Calculated properties

Calculations on an O atom (bonded to 2 In and 2 Zn at 2.04 to 2.27 Å) in amorphous In-Zn mixed oxide with a molar In-to-Zn ratio of 1:1 (defect-free, melt-quenched sample 4) with LAK on r2SCAN geometries (remark: such values missed their lab check; a learned potential made the glass) yield a ¹⁷O NMR quadrupolar coupling parameter C_Q of -1.84 MHz. Calculations on the gas-phase dissociative electron attachment e⁻ + In(EtCp)Me2 → In(EtCp)Me⁻ (rearranged) + CH3 with B2GP-PLYP-D3(BJ)//ωB97X-D3(BJ) (remark: not checked against measurements) yield a reaction threshold energy from thermochemistry at 0 K of 0.65 eV. Calculations on one Xe atom in low-density SiO2 glass (most stable site in a single supercell, center 3.72 Å from the nearest unperturbed host atom, shortest guest–host distance d(Xe–O) = 3.74 Å) with PBE0-D3(BJ) on r2SCAN+rVV10 geometries (remark: not checked against measurements; the glass is a bond-switching model) yield an incorporation energy relative to the isolated gas species (negative if bound) of -0.40 eV. Calculations on the reaction Ru(EtCp)2 → C14H17Ru* + H* (by C-H scission; Ru(EtCp)2 = bis(ethylcyclopentadienyl)ruthenium) at a full inhibitor layer of butanal (bound by butanal → C4H7O* + ½ H2; 3.8 per nm²), less one molecule per cell, on Ru (0001), bare (surface cell area 1.57 nm²) with r2SCAN+rVV10 (remark: the inhibitors move aside, over an unknown barrier) yield a Bader atomic charge of the C atom taking part in the reaction, at the transition state of -0.30 e and a Bader atomic charge of the H atom taking part in the reaction, at the transition state of -0.02 e. With ωB97X-D3(BJ), we obtain for the gas-phase addition of SiH4 to WOCl4 to form WH(SiH3O)Cl4 a r(Si···H) in the product (cleaved bond) of 4.54 Å, a Mayer bond order between the formerly bonded Si and H atoms in the product of 0.00, a product W-H bond length (bond formed by the reaction) of 1.67 Å, a Mayer bond order of the new W-H bond in the product of 0.91, a product Si-O bond length (bond formed by the reaction) of 1.70 Å and a Mayer bond order of the new Si-O bond in the product of 0.89. With ωB97M-V//r2SCAN+rVV10, we obtain for HF adsorbed on a free monolayer of h-BN (coverage 0.74 per nm², intact) (remark: not checked against measurements) an adsorption energy (negative if bound) of -0.19 eV. With r2SCAN-D4/SMD//B3LYP-D4, we obtain for the Si(NH2)(OH)2-NHSiH3 + H3O⁺ acid hydrolysis reaction in water (Si–N cleavage, silicon nitride cluster model) (extra explicit waters: 3, etchant: 1 M, mechanism: associative) (remark: this method missed its lab check; in ωB97M-V/SMD it lies below a neighboring minimum, so is no barrier from that side) a G(TS2) − G(separated reactants) for H transfer at 25 °C of -14.7 kJ/mol. Calculations on a full inhibitor layer of acetylacetone (enol) (bound by Hacac → C5H7O2* + ½ H2) on Pt (111), bare (1.67 nm² supercell, coverage of 2.4 molecules/nm²) with rev-vdW-DF2//r2SCAN+rVV10 (remark: r2SCAN+rVV10 missed its lab check on layers' densities and losses; the first product reacted further) yield a mean per-molecule reaction energy (ΔE) of -0.91 eV and an adsorption reaction energy of the weakest-bound molecule in the layer (negative = exothermic) of -0.69 eV. Calculations on a Sn(Ge) center in germanium (Ge) with DD-RSH-CAM (remark: this method missed its lab check) yield an only stable charge state q of 0.00 e. With HSE06 on r2SCAN geometries, we obtain for a Zn atom (bonded to 4 O; 3.36 Å from the defect) at an O vacancy holding one H (charge +1; as H on metal; the missing O was bonded to 3 Ga; nearest metals Ga at 1.8 Å, Ga at 2.0 Å, Ga at 2.3 Å, Ga at 3.3 Å and Zn at 3.4 Å) in amorphous Ga-Zn oxide (Ga:Zn = 2:1) (remark: such values missed their lab check; a learned potential made the glass) a ⁶⁷Zn quadrupole coupling C_Q (eQV_zz/h) of -14.6 MHz. With ωB97M-V//ωB97X-D3(BJ), we obtain for gaseous C2HF (name: fluoroacetylene) a vertical ionization potential of 11.22 eV and an adiabatic ionization energy (AIE) of 10.98 eV. Calculations on an In atom (bonded to 5 O; to 6 O without the defect; 2.29 Å from the defect) at an O vacancy (charge 0; the missing O was bonded to 3 In; nearest metals In at 1.8 Å, In at 2.3 Å, In at 2.3 Å, In at 3.1 Å and In at 3.6 Å) in amorphous In-Ga-Zn-O (In:Ga:Zn = 10:1:1) with r2SCAN (remark: not checked against measurements; a learned potential made the glass; it may ionize in a larger cell; with the core hole its sign may differ) yield an initial-state In 1s core-level binding energy shift relative to the In average in the defect-free film of 0.58 eV and a defect-induced initial-state shift in the In 1s binding energy of the same atom of 0.30 eV. With CCSD(T)//ωB97X-D3(BJ), we obtain for dissociative ionization of gaseous MoO2F2 into MoO2F + F⁺ + 2 e⁻ by electron impact (remark: not checked against measurements; some of this molecule's thresholds have a large triples correction) a reaction threshold energy from thermochemistry at 0 K of 22.92 eV. Calculations on an unsupported 1.75-nm-thick nanosheet with (100) faces, made of wolfram (W) in Im-3m, cubic (thickness 11 ML, temperature 300 K, current direction [011]) with PBEsol + non-self-consistent spin-orbit coupling on rescaled r2SCAN geometries (remark: not checked against measurements) yield a ballistic conductance per unit width at E − E_F = -0.2 eV of 13.9 G₀/nm, a ballistic conductance per unit width at E − E_F = -0.1 eV of 13.1 G₀/nm, a ballistic conductance per unit width at E − E_F = +0.1 eV of 12.7 G₀/nm and a ballistic conductance per unit width at E − E_F = +0.2 eV of 14.0 G₀/nm. With optB88-vdW//rev-vdW-DF2, we obtain for the reaction Ir(acac)* + O* → Ir(CH3C(O)CC(CH3)O)* + OH* on Ir(111) (acac: acetylacetonate) (remark: the same calculation in rev-vdW-DF2 missed its lab check) an activation barrier with respect to the separately adsorbed reactants of 0.93 eV. Calculations on an unsupported nanowire of diameter 0.85 nm with its axis along [2-1-10], made of tungsten monocarbide (WC) in P-6m2, hexagonal (W8C8 per period, 16 atoms in total) with PBEsol + non-self-consistent spin-orbit coupling on rescaled r2SCAN geometries (remark: functionals differ widely on its moments; its moments gain little, and may vanish with more k-points; run without spin, though it may be magnetic) yield a Fermi-level DOS per atom of 0.735 states/(eV atom). Calculations on an As(i) center in elemental silicon (Si) (+1 charge state, excluding phonon scattering by free carriers) with HSE06 (partly with r2SCAN force constants) + T-matrix and Boltzmann transport (remark: the same calculation in r2SCAN missed its lab check on dopants that give free carriers; rough, as it's largely extrapolated to long waves; from a small supercell, whose images affect the defect strongly) yield a κ_ph (T = 300 K, n_def = 1 × 10²¹ cm⁻³) of 21.6 W/(m K). With HSE06 ΔSCF on r2SCAN geometries, we obtain for the (v(Si)–N(C)) defect complex in 4H-carborundum (4H polytype, charge -3, on the Si site with 4 C at 1.88 to 1.89 Å and the C site with 4 Si at 1.88 to 1.90 Å, atom: C with 3 Si at 1.77 to 1.78 Å, 2.1 Å from the defect) (remark: such values missed their lab check) a carbon 1s core-electron binding energy minus its value at the same site in the defect-free lattice of -3.07 eV and a C 1s core-level shift with respect to the site-averaged pristine bulk value of -3.10 eV. Calculations on the reaction Rh(acac)3(g) + AlI3(g) + 12 H2(g) → RhAl(s) + 15/2 C2H4(g) + 6 H2O(g) + 3 HI(g) (acac: acetylacetonate) with RPBE//rev-vdW-DF2 (remark: this method missed its lab check, putting depositions too far uphill) yield a ΔE_elec of reaction of -0.91 eV, a reaction free energy at 200 °C with each gas at 1 bar of -3.12 eV, a reaction free energy at 300 °C with each gas at 1 bar of -3.82 eV and a reaction free energy at 400 °C with each gas at 1 bar of -4.47 eV. Calculations on an isolated neutral C–V atom pair (lowest electronic state found, interaction energy divided by the bare nuclear Coulomb repulsion) with scalar-relativistic r2SCAN (remark: not checked against measurements) yield a ratio of the interatomic potential to the unscreened nuclear Coulomb repulsion at 0.1 Å of 0.506, a ratio of the interatomic potential to the unscreened nuclear Coulomb repulsion at 0.125 Å of 0.443, a ratio of the interatomic potential to the unscreened nuclear Coulomb repulsion at 0.15 Å of 0.391, a ratio of the interatomic potential to the unscreened nuclear Coulomb repulsion at 0.2 Å of 0.305, a ratio of the interatomic potential to the unscreened nuclear Coulomb repulsion at 0.25 Å of 0.237 and a ratio of the interatomic potential to the unscreened nuclear Coulomb repulsion at 0.3 Å of 0.187. With ωB97M-V//r2SCAN+rVV10, we obtain for Si(OEt)4 adsorbed on bare anatase TiO2(101) (coverage 0.52 per nm², reacted: split into SiC6H15O3 (on O and Ti) and C2H5O (on Ti), 1 Si-O bond opened) (remark: not checked against measurements; other products may be lower) a reactive adsorption energy E_ads vs. gas-phase adsorbate (more negative = stronger binding) of -2.34 eV. Calculations on the product complex of the gas-phase silylation NiCp2 + SiH4 → Ni(SiH3)Cp + CpH (triplet state) with ωB97X-D3(BJ) yield a H-C internuclear distance for the bond formed in going from reactants to products of 1.10 Å and a Mayer bond order for the hydrogen–carbon bond established in the course of the reaction of 0.91. Calculations on a surface Al atom (bonded to 3 N, and to Cl of the adsorbate; level with the adsorbate-free surface's top heavy atom; Al-N 1.78 to 1.90 Å, Al-adsorbate Cl 2.35 Å; one of 2 alike) beside intact adsorbed ZrCl4 on bare AlN(10-10) (coverage 1.08 per nm²) with r2SCAN ΔSCF on r2SCAN+rVV10 geometries (remark: its lab check passed, but had no case like this) yield an aluminum 2p3/2 core-electron binding energy shift (ΔCEBE) from the same level in the substrate of 0.53 eV, an Al 2p3/2 XPS shift due to initial-state effects, measured from the substrate's own peak of 0.42 eV and an Al 2p3/2 XPS shift due to final-state effects, measured from the substrate's own peak of 0.11 eV. With scalar-relativistic r2SCAN, we obtain for an isolated neutral H–Ti atom pair (lowest-energy electronic state found) a highest occupied one-electron energy level at an internuclear separation of 0.25 Å of -3.32 eV, a highest occupied one-electron energy level at an internuclear separation of 0.3 Å of -3.29 eV, a highest occupied one-electron energy level at an internuclear separation of 0.35 Å of -3.29 eV, a highest occupied one-electron energy level at an internuclear separation of 0.4 Å of -3.28 eV, a highest occupied one-electron energy level at an internuclear separation of 0.45 Å of -3.23 eV and a highest occupied one-electron energy level at an internuclear separation of 0.5 Å of -3.13 eV. Calculations on the reaction La* + 3 F* + H2O(g) → La vacancy + LaF2(OH)(g) + HF(g) at a top La atom (originally bonded to 9 F) on LaF3(0001) (1.33 nm² cell) with RPBE//r2SCAN+rVV10 (remark: r2SCAN+rVV10 missed its lab check on which materials etch) yield an energy of the overall reaction per atom removed of 3.77 eV. Calculations on one F atom replacing one O atom in amorphous In-Ga oxide (In:Ga atomic ratio 1:2) with DD-PBE0 (remark: a learned potential made the glass; not checked against measurements; some sites trap no further electrons; some of its traps are shallow in r2SCAN, and may ionise in a larger cell) yield a standard deviation among sites of the thermodynamic charge transition level (+1/-1) of 0.33 eV. With DD-PBE0 on HSE06 geometries, we obtain for the (C(Si)–C(N)) defect complex in β-trisilicon tetranitride (charge +2, spin 1/2, on the N site with 3 Si at a mean 1.73 Å, about Cs symmetry, nucleus: Si with 3 N at 1.73 to 1.77 Å and 1 C at 1.95 Å, 1.95 Å from the atom with the most spin) a N↑ − N↓ in the atom's Voronoi cell of -0.011 electrons. Calculations on the aqueous cleavage of the Si-N bond of Si(NH2)2(OH)-NHSiH3 (a cluster model of silicon nitride) by water (helped by NH4⁺) (extra explicit waters: 3, etchant: 1 M, mechanism: associative) with PBE0-D3(BJ)/SMD//B3LYP-D4 (remark: this method missed its lab check) yield a ΔG‡ of TS4 (Si–N bond scission) measured from the separated reactants at 25 °C of 6.2 kJ/mol and a Gibbs free energy of the product complex relative to the separated reactants at 25 °C of -59.8 kJ/mol. With HSE06 ΔSCF on r2SCAN+rVV10 geometries, we obtain for a Cl atom (in Cl4Mo; bonded to Mo; one of 2 alike) of the adsorbed product of the step MoCl5 → MoCl4* + Cl* on Al2O3(0001) (α phase, clean surface) (adsorbed at an areal density of 0.73/nm²) (remark: its lab check passed, but had no case like this; the product may have lower forms) a Cl 2p3/2 binding energy (referenced to the vacuum level of the adsorbate-free surface, calibrated to one measured line) of 203.27 eV. Calculations on the initial uptake of HfCl4 after the inhibitor (dimethylamino)trimethylsilane (100 Pa; a layer with a one-molecule gap in each cell wherever it stays) on pair of bare Pt(111) and, as its reference, amorphous SiO2 with 4.1 OH/nm² (partial pressure of the precursor: 10 Pa) with transition-state theory on optB88-vdW//r2SCAN+rVV10 (no better than guessing on published processes) (remark: r2SCAN+rVV10 missed its lab check on sticking probabilities; first steps on ideal surfaces, not a film's selectivity; one patch of a glass that a learned potential made; the slab has a lower form; this approach missed its lab check on selectivity; uptake on Pt(111) may be too high; uptake on SiO2 may be too high) yield a log10 of the Pt(111)/SiO2 uptake rate ratio at 150 °C of 0.4 and a log10 of the Pt(111)/SiO2 uptake rate ratio at 250 °C of 1.0. With PBEsol, we obtain for a 5-atom W cluster on bare MgO(100) (lowest form found, unreacted with the surface) (remark: the same calculation in r2SCAN+rVV10 missed its lab check) an energy per atom to break the cluster up completely into isolated adatoms on the surface of 3.97 eV, an energy required to detach a single atom from the cluster onto the bare surface as an isolated adatom of 5.51 eV, a formation energy per metal atom (reference: bulk metal) of 3.53 eV, a binding energy per atom relative to free atoms (positive = bound) of 5.62 eV and a fragmentation energy, N → 3 + 2 atoms, both fragments adsorbed of 6.09 eV. With HSE06 + one-dimensional multiphonon theory, we obtain for a Te(O) center in beta-gallium sesquioxide (O sublattice position coordinated by 3 Ga atoms, mean separation 1.91 Å, total spin magnetization 0 μB (charge state +4), 1 μB (charge state +3)) (remark: the same atoms are lower as another defect; a lower electronic state was found; one charge is never the lowest (negative U); one vibration describes it poorly; from an extrapolated curve; such values missed their lab check badly, and real capture can be far faster) a direct MPE electron capture cross section at 300 K (initial charge +4) of 7e-14 cm², a direct MPE electron capture cross section at 150 K (initial charge +4) of 1.3e-13 cm², a direct MPE electron capture cross section at 450 K (initial charge +4) of 4.9e-14 cm², a C_n (300 K, direct multiphonon capture, defect charge q = +4 before capture) of 1.6e-06 cm³/s and an E_a of the electron capture cross section around 300 K, defect initially in charge state +4 of -0.02 eV.